First-principles data

compound  symmetry  theory  remark  result
PbSi₇C₂Ge₆  #44  WC  -  density of states within about 0.4 eV of the Fermi level 0.226 states/eV per atom
MnP2  P6/mmm  LDA  not the ground state; doubtful: it relaxed to a cell whose proportions differ from the given one's by over 8%  density of states within about 0.4 eV of the Fermi level 0.970 states/eV per atom; largest spin moment on one atom 2.253 μB
Sr₂MnSeO₆  #87  optB88-vdW+U  not the ground state  density of states within about 0.4 eV of the Fermi level 0.091 states/eV per atom; spin polarisation near the Fermi level 35.98 %; largest spin moment on one atom 3.247 μB
Y2Sc2Se3S  Pm  SCAN  -  density of states within about 0.4 eV of the Fermi level 0.361 states/eV per atom
V3Mo3Ni2  R32  OFR2  -  density of states within about 0.4 eV of the Fermi level 1.164 states/eV per atom; spin polarisation near the Fermi level 5.71 %; largest spin moment on one atom 0.332 μB
Rh₃As₂  #115  WC  -  density of states within about 0.4 eV of the Fermi level 0.607 states/eV per atom
ScAl₃  #166  HSE06  -  density of states within about 0.4 eV of the Fermi level 0.266 states/eV per atom
Zr₆Ga₂FeN₃  #12  PBEsol  -  density of states within about 0.4 eV of the Fermi level 0.494 states/eV per atom; spin polarisation near the Fermi level -1.75 %; shear modulus (Hill average) 74.06 GPa; Young's modulus (Hill average) 190.8 GPa; largest spin moment on one atom 2.366 μB; Poisson's ratio (Hill average) 0.288
TiMo₂  #227  LDA  -  density of states within about 0.4 eV of the Fermi level 0.693 states/eV per atom
ZrRu₃O₈  #71  PBEsol  -  density of states within about 0.4 eV of the Fermi level 0.628 states/eV per atom
Ta₂Ni₄Al₃Ga₃  #139  BEEF-vdW  -  density of states within about 0.4 eV of the Fermi level 0.440 states/eV per atom
Ta3VC4  Pm-3m  r2SCAN  -  density of states within about 0.4 eV of the Fermi level 0.435 states/eV per atom; highest zone-centre vibration of the computed cell 653.9 cm⁻¹; energy of mixing from TaC and VC in the Fm-3m structure 25.06 meV/atom
RuRh2In2Ga  I4/mmm  PBEsol  -  density of states within about 0.4 eV of the Fermi level 0.403 states/eV per atom; shear modulus (Hill average) 73.65 GPa; Young's modulus (Hill average) 195.6 GPa; highest zone-centre vibration of the computed cell 235.1 cm⁻¹; energy of mixing from RuRh2Ga3 and RuRh2In3 in the P4/mmm structure 41.54 meV/atom; Poisson's ratio (Hill average) 0.328
Sc₄Au₄Cu₃Ag  #107  r2SCAN+SOC  -  density of states within about 0.4 eV of the Fermi level 0.330 states/eV per atom; energy of mixing from ScAuAg and ScAuCu in the P4/mmm structure 9.350 meV/atom
Nb₃Si₂  #127  r2SCAN  -  density of states within about 0.4 eV of the Fermi level 0.538 states/eV per atom
Sr2Ru4GaGeAs2  Amm2  r2SCAN+SOC  -  density of states within about 0.4 eV of the Fermi level 0.477 states/eV per atom